Calculated properties

| crystal | system | functional | remark | result |
|---|---|---|---|---|
| a-Al2O3 with OH coverage of 7.2 nm⁻² | surface O atom (bonded to H and 2 Al; donating an H bond to Cl; 2.5 Å below the adsorbate-free surface's top heavy atom) beside intact adsorbed HfCl4, surface coverage 0.90 nm⁻² | HSE06 ΔSCF on r²SCAN+rVV10 geometries | its lab check passed, but had no case like this; one small patch, and a learned potential made the glass; the surface is metastable, as it has a lower form; a bond of the surface opens | BE(O 1s) relative to E_vac of the surface prior to adsorption (single-line experimental calibration) 538.22 eV; O 1s core-level shift with respect to the substrate line 2.23 eV |
| α-cristobalite SiO2(101) with 4.9 single silanols per nm² | O atom (in a molecule with no bond to the surface; bonded to H and C; accepting 2 H bonds from O, donating an H bond to O) of intact adsorbed MeOH, coverage 0.61 per nm² | r²SCAN ΔSCF on r²SCAN+rVV10 geometries | its lab check passed, but had no case like this | BE(O 1s) relative to E_vac of the surface prior to adsorption (single-line experimental calibration) 539.13 eV; O 1s core-level shift with respect to the substrate line 1.15 eV; initial-state O 1s chemical shift referenced to the substrate signal 0.68 eV; O 1s final-state shift vs. the substrate line 0.47 eV |
| Mo(110) surface with a 1/2 ML (2×1) oxygen overlayer in threefold sites | surface O atom (bonded to 3 Mo, and to Mo of the adsorbate; 0.1 Å above the adsorbate-free surface's top heavy atom) beside reacted Mo(C6H6)2 (split into C6H6Mo (on Mo and O) and C6H6 (with no bond to the surface)), surface coverage 0.89 nm⁻² | RPBE ΔSCF on r²SCAN+rVV10 geometries | its lab check passed, but had no case like this; other products may be lower | oxygen 1s electron binding energy below the Fermi level after calibration against a single experimental peak 530.80 eV |
| bare a-InGaZnO4 surface | O atom (in ClMoO2; bonded to Mo) of reacted MoO2Cl2 (split into ClMoO2 (on Ga and O) and Cl (on Zn)), surface coverage 0.86 nm⁻² | HSE06 ΔSCF on r²SCAN+rVV10 geometries | its lab check passed, but had no case like this; one small patch, and a learned potential made the glass; other products may be lower; less sure, as electrons probably drifted into a level that the hole pulls down | BE(O 1s) relative to E_vac of the surface prior to adsorption (single-line experimental calibration) 537.99 eV; O 1s core-level shift with respect to the substrate line 1.95 eV |
| OH-terminated m-HfO2(-111) (terminal OH: 2.3 nm⁻², bridging OH: 2.3 nm⁻²) | surface O atom (bonded to 2 Hf; 0.7 Å below the adsorbate-free surface's top heavy atom) beside the adsorbed product of the step O-H* + (O)2Hf(NEtMe)2* → (O)3Hf(NEtMe)* + HNEtMe (earlier: Hf(NEtMe)4 binds at O-H and loses NEtMe as HNEtMe, then the grafted group loses NEtMe as HNEtMe to another O-H), surface coverage 0.76 nm⁻² | r²SCAN ΔSCF on r²SCAN+rVV10 geometries | its lab check passed, but had no case like this; the product may have lower forms | BE(O 1s) relative to E_vac of the surface prior to adsorption (single-line experimental calibration) 534.31 eV; O 1s core-level shift with respect to the substrate line -0.89 eV; initial-state O 1s chemical shift referenced to the substrate signal -0.95 eV; O 1s final-state shift vs. the substrate line 0.06 eV |
| clean m-ZrO2(-111) | O atom (bonded to Mo, and to Zr of the surface) of intact adsorbed MoO2Cl2, surface coverage 0.75 nm⁻² | r²SCAN ΔSCF on r²SCAN+rVV10 geometries | its lab check passed, but had no case like this; at best metastable, as a reacted form is lower | BE(O 1s) relative to E_vac of the surface prior to adsorption (single-line experimental calibration) 535.77 eV; O 1s core-level shift with respect to the substrate line 0.62 eV; initial-state O 1s chemical shift referenced to the substrate signal 0.74 eV; O 1s final-state shift vs. the substrate line -0.12 eV |
| clean (100)-oriented TiN surface | O atom (bonded to C; O-C 1.14 Å) of intact adsorbed W(CO)6, surface coverage 0.86 nm⁻² | PBEsol ΔSCF on r²SCAN+rVV10 geometries | its lab check passed, but had no case like this; a charge-transfer final state, so the main line may lie higher | oxygen 1s electron binding energy below the Fermi level after calibration against a single experimental peak 533.50 eV |
| bare Cu(111) | O atom (bonded to O, and to 2 Cu of the surface; one of 2 alike) of intact adsorbed O2, coverage 1.14 per nm² | PBEsol ΔSCF on r²SCAN+rVV10 geometries | - | oxygen 1s electron binding energy below the Fermi level after calibration against a single experimental peak 530.47 eV |
| clean Si(100)-p(2×2) surface with asymmetric dimers | O atom (bonded to H and C, and to Si of the surface) of intact adsorbed MeOH, surface coverage 0.85 nm⁻² | r²SCAN ΔSCF on r²SCAN+rVV10 geometries | - | BE(O 1s) relative to E_vac of the surface prior to adsorption (single-line experimental calibration) 540.05 eV |
| Ti3AlC(001)–amorphous HfO2–Ti3AlC(001) junction | O atom (bonded to 1 Al at 1.96 Å, 2 Hf at 2.12 to 2.16 Å and 1 Ti at 2.54 Å; 1.8 Å into the amorphous HfO2 from the electrode's outer plane) in a stack | r²SCAN ΔSCF | atoms' shifts narrowly missed their lab check; one small model of the interface; the stack's own moments are left out; the oxide's binding energies are probably too high | O 1s CEBE (zero at E_F, scale calibrated to one measured line) 531.15 eV |
| amorphous HfO2 capacitor with TiN(001) electrodes and 5.2 excess O atoms per nm² | O atom (bonded to 1 Al at 1.90 Å, 1 Ti at 1.92 Å and 1 Hf at 2.09 Å; bonded to the added Al; 1.5 Å into the amorphous HfO2 from the electrode's outer plane) at Al on N's site (0.7 Å outside the electrode's outer plane) in a stack | r²SCAN ΔSCF | atoms' shifts narrowly missed their lab check; one small model of the interface; the stack has a lower, rebuilt form; includes a wider rearrangement of the stack; atoms move off their sites; the oxide's binding energies are probably too high | O 1s CEBE (zero at E_F, scale calibrated to one measured line) 530.22 eV |
| clean CoSi2(111) with the surface stacking sequence Si/Co/Si | O atom (bonded to C and Si, and to Si of the surface) of intact adsorbed SiMe3(OMe), surface coverage 0.91 nm⁻² | r²SCAN ΔSCF on r²SCAN+rVV10 geometries | its lab check passed, but had no case like this | oxygen 1s electron binding energy below the Fermi level after calibration against a single experimental peak 533.12 eV |